Computed values

According to HSE06 on r2SCAN geometries, an In atom (bonded to 5 O; 3.68 Å from the defect) at an O vacancy (charge +2; the missing O was bonded to 1 Ga and 3 Zn; nearest metals Zn at 1.8 Å, Ga at 2.0 Å, Zn at 2.8 Å, Zn at 2.8 Å and In at 3.5 Å) in low-density amorphous InGaZnO4 (5.24 g/cm³) (remark: such values missed their lab check, which had only other elements; a learned potential made the glass; includes a lasting rearrangement of the glass; the sign means little, as η is near 1) has a C_Q(¹¹⁵In) of -138 MHz.